Simulation summary

Task: estimate the r2SCAN+SOC result for BaCu2Sn (R-3m).
Answer: formation energy -0.29 eV per atom